Simulation summary

1. cyclo[C(CH2CH3)(SiCl)CHCHCHCH]* → EtCp* + SiCl* on Co/Si-terminated CoSi2(110): rev-vdW-DF2 C–Si distance in the transition state, breaking bond 2.92 angstrom, magnitude of the TS imaginary frequency with the slab atoms held fixed 112 cm⁻¹, q_Bader(ads) at the TS -0.51 e, zero-point energy correction to the forward activation energy -0.04 eV